Relaxed structures from a DFT study of As on Ge's site in Ge4SeS3 (P-1)

They can include metastable forms and reference structures, such as a clean host or a free molecule. Learned potentials proposed many of the starting structures, and made any amorphous part.

A periodic cell (AsGe31S24Se8, net moment 1 μB), relaxed in DD-RSH-CAM:
64
Lattice="2.3529 -11.3034 -0.0003 -11.5463 -0.0593 -0.0006 -3.515 2.8268 -10.6645" pbc="T T T"
Ge -4.567 -4.532 -9.456
Ge -12.554 -7.58 -9.388
Ge -6.82 -7.415 -9.41
Ge -8.086 -1.756 -9.399
Ge -2.279 -1.717 -9.384
Ge -11.458 1.029 -9.376
Ge -10.291 -4.607 -9.336
Ge -5.668 1.005 -9.33
S -9.191 -7.856 -9.086
S -3.39 -7.879 -9.075
S -12.706 -5.1 -9.064
S -10.471 -2.204 -9.055
S -4.683 -2.145 -9.097
S -13.866 0.659 -9.114
S -8.081 0.658 -9.058
S -6.914 -4.991 -9.049
S -3.945 -5.012 -7.056
S -9.781 -5.046 -7.004
S -10.942 0.645 -7.016
S -5.12 0.624 -6.987
Se -6.307 -7.777 -6.925
Se -0.531 -7.817 -6.918
As -1.676 -4.839 -6.858
Se -7.584 -2.119 -6.91
Se -1.9 -1.983 -6.895
Ge -9.583 -7.463 -6.718
Ge -3.764 -7.426 -6.72
Ge -7.425 -4.637 -6.678
Ge -10.915 -1.761 -6.687
Ge -5.035 -1.773 -6.709
Ge -2.702 0.879 -6.724
Ge -8.568 0.99 -6.696
Ge -9.915 -9.53 -3.971
Ge -4.146 -9.509 -3.962
Ge -7.696 -6.771 -3.954
Ge -11.108 -3.87 -3.952
Ge -8.879 -1.121 -3.959
Ge -3.095 -1.1 -3.964
Ge -1.931 -6.75 -3.949
Ge -5.329 -3.849 -3.939
Se -10.96 -6.413 -3.756
S -7.541 -9.168 -3.658
S -1.776 -9.143 -3.657
Se -5.18 -6.379 -3.732
Se -12.128 -0.759 -3.732
Se -6.363 -0.733 -3.728
S -8.736 -3.519 -3.646
S -2.957 -3.496 -3.639
S -4.621 -9.171 -1.596
S 1.152 -9.135 -1.607
S -8.097 -6.339 -1.582
S -2.315 -6.311 -1.573
S -5.813 -3.516 -1.573
S -0.034 -3.493 -1.586
S -9.26 -0.685 -1.588
S -3.483 -0.656 -1.6
Ge -7.012 -9.571 -1.306
Ge -1.233 -9.541 -1.316
Ge -10.468 -6.774 -1.276
Ge -8.206 -3.919 -1.288
Ge -2.426 -3.884 -1.288
Ge -4.686 -6.756 -1.242
Ge -11.626 -1.135 -1.237
Ge -5.852 -1.096 -1.237

A periodic cell (AsGe31S24Se8, charge -1), relaxed in DD-RSH-CAM with forces of up to 0.14 eV/Å left:
64
Lattice="2.3529 -11.3034 -0.0003 -11.5463 -0.0593 -0.0006 -3.515 2.8268 -10.6645" pbc="T T T"
Ge -6.855 -7.458 -9.467
Ge -1.11 -7.371 -9.353
Ge -10.121 -4.753 -9.406
Ge -8.034 -1.808 -9.373
Ge -2.331 -1.735 -9.372
Ge -4.506 -4.605 -9.301
Ge -11.447 0.947 -9.304
Ge -5.756 1.086 -9.324
S -9.23 -7.921 -9.169
S -6.916 -5.031 -9.182
S -3.482 -7.771 -9.068
S -10.382 -2.363 -9.068
S -4.695 -2.143 -9.085
S -13.889 0.614 -9.071
S -8.144 0.618 -9.063
S -12.525 -4.987 -8.984
S -9.55 -5.228 -7.094
Se -6.391 -7.807 -6.969
S -4.206 -4.907 -7.011
S -11.016 0.652 -7.012
S -5.215 0.673 -7.001
Se -0.543 -7.777 -6.92
Se -7.548 -2.221 -6.915
Ge -9.491 -7.606 -6.795
Ge -7.154 -4.783 -6.784
As -12.459 -4.342 -6.76
Se -1.9 -2.067 -6.841
Ge -3.895 -7.211 -6.709
Ge -10.869 -2.265 -6.701
Ge -5.055 -1.747 -6.711
Ge -8.707 0.948 -6.71
Ge -2.834 1.01 -6.716
Ge -9.933 -9.542 -3.984
Ge -4.172 -9.496 -3.998
Ge -7.703 -6.786 -3.996
Ge -1.959 -6.722 -3.992
Ge -5.358 -3.843 -3.984
Ge -8.945 -1.111 -3.987
Ge -11.149 -3.892 -3.899
Ge -3.144 -1.078 -3.947
Se -10.972 -6.41 -3.767
Se -5.189 -6.375 -3.76
S -7.563 -9.184 -3.671
S -1.801 -9.123 -3.661
S -8.8 -3.52 -3.656
Se -12.163 -0.764 -3.701
Se -6.414 -0.726 -3.744
S -3.006 -3.466 -3.621
S -4.638 -9.177 -1.621
S 1.137 -9.133 -1.602
S -8.089 -6.353 -1.632
S -2.322 -6.286 -1.61
S -5.854 -3.515 -1.61
S -0.068 -3.462 -1.554
S -9.294 -0.688 -1.6
S -3.539 -0.625 -1.582
Ge -7.027 -9.574 -1.308
Ge -1.266 -9.504 -1.3
Ge -10.465 -6.774 -1.286
Ge -4.68 -6.761 -1.256
Ge -8.226 -3.933 -1.305
Ge -2.47 -3.881 -1.275
Ge -11.653 -1.096 -1.213
Ge -5.908 -1.094 -1.248
